{"formula": "KLaSiS4", "sg": "P21/m", "case": "S vacancy, site 4f at 0.5 0.0 0.23", "xc": "r2SCAN+rVV10 with HSE06 band edges", "remark": "further charges may be stable; The perfect crystal gains by a distortion that a defect or a carrier set off in another calculation, so it is probably unstable at 0 K, and these numbers are for the undistorted form", "charge-state transition level (0/2+) referenced to the VBM [eV]": 1.66, "charge-state transition level (0/2+) under the CBM [eV]": 1.88}
{"formula": "NpPt", "sg": "Cmcm", "case": "(001) face, NpPt-terminated, with NpPt beneath", "xc": "r²SCAN", "specific surface energy [J/m2]": 1.3}
{"formula": "CaMnSn", "sg": "P4/nmm", "case": "(101) surface, ending in Sn over Mn, from the bulk band edges", "xc": "HSE", "ionization energy [eV]": 4.6}
{"formula": "orthorhombic black P", "case": "sulfur substitutional", "xc": "r2SCAN+rVV10 with HSE06 band edges", "charge-state transition level (0/+) referenced to the VBM [eV]": 0.01, "charge-state transition level (0/+) under the CBM [eV]": 0.40, "charge-state transition level (-/0) referenced to the VBM [eV]": 0.40, "charge-state transition level (-/0) under the CBM [eV]": 0.01}